Simulation summary

We ran GGA-PBE on a neutral vacancy on the S sublattice in spinel CdCr<sub>2</sub>S<sub>4</sub> [Fd-3m] (28 atoms/cell) and found that its total spin moment per cell is 24 μ_B and its largest on-site spin moment is 2.753 μ_B.
When a (010) slab of CuAl<sub>3</sub> [C2/m] (8.4 Å thick layer) is calculated with DFT-LDA (remark: doubtful), the density of states within about 0.2 eV of the Fermi energy is 0.344 states/eV per atom.